Computed values

1. RbKPdBr4 (Pmmm), at 6 GPa: r²SCAN volume per atom 27.9 Å3/atom
2. FeNiCu2 (P4mm): EAM (force field) volume per atom 11.6 Å3/atom
3. ordered PbS0.2Se0.8 (C2/m): HSE06 volume per atom 28.8 Å3/atom
4. BaYS2F (P4/mmm): GGA-PBEsol volume per atom 24.1 Å3/atom